According to hybrid DFT (HSE06), an N vacancy near the interface of pseudomorphic Al<sub>0.25</sub>Ga<sub>0.75</sub>N on GaN(0001) (1.6 Å into the Al0.25Ga0.75N from interface 2, the N face, (000-1), of GaN against Al0.25Ga0.75N, at a site bonded to 1 Al + 3 Ga) (remark: one site in one model) has an integrated spin density in charge state 0 of 1 μB, a minimum gallium–gallium separation across the vacancy in the 0 charge state of 2.93 Å and a largest Hirshfeld atomic magnetic moment, on Ga, in charge state 0 of 0.20 μB.

At the DFT (r2SCAN) level, substitutional W at the Ru site of the Σ5 (310)[001] symmetric tilt grain boundary in CsCl-type RuAl (most energetically favourable site, 1 impurity atom per 0.84 nm²) shows a shortest W-Ru distance from the solute of 2.48 Å, a shortest W-Al distance from the solute of 2.56 Å, an atoms-in-molecules (AIM) charge of the W solute atom of 0.12 e, a Hirshfeld magnetic moment of the tungsten solute of 0.00 μB and an atomic volume of the W solute (Voronoi) of 15.3 Å^3.

At the rev-vdW-DF2//r2SCAN+rVV10 level, the reaction Si-H* + ZnEt2 → Si-ZnEt* + C2H6 (ligand exchange on a hydrogen-ended surface) on H:Si<sub>0.5</sub>Ge<sub>0.5</sub>(100)-2×1 (two H per dimer, one on each atom) (1.22 nm² surface cell) (remark: not checked against measurements; one random arrangement of the alloy) shows an adsorption energy prior to reaction, negative for binding of -0.46 eV, a reaction energy with both reactants and products at infinite separation of -1.08 eV, a reaction energy excluding product desorption (separated reactants to adsorbed products) of -1.28 eV and a desorption energy E<sub>des</sub> (gaseous product) of 0.20 eV.

At the rev-vdW-DF2 level, an ordered monolayer of the alcohol C12H26O (R-OH → RO* + ½ H2, R = dodecyl) on clean W(110) (remark: this kind of calculation missed its lab check) shows a packing density with the lowest energy per molecule among 3.54, 4.04 and 4.72 of 3.54 molecules/nm².